Pb3CdTe4 in Pmmm was studied in r²SCAN, where its volume per atom equals 33.2 A^3/atom.

Within LDA, Pb₅ZnSe₆ in C2/m, #12 is found to have a volume per atom of 25.5 A^3/atom.

Within PBEsol, NbWNiAl₃ in R3m, #160 is found to have a volume per atom of 14.0 A^3/atom.

HSbS₂ in C2/m, #12 was studied in HSE06+D3(BJ), where its volume per atom equals 19.6 A^3/atom.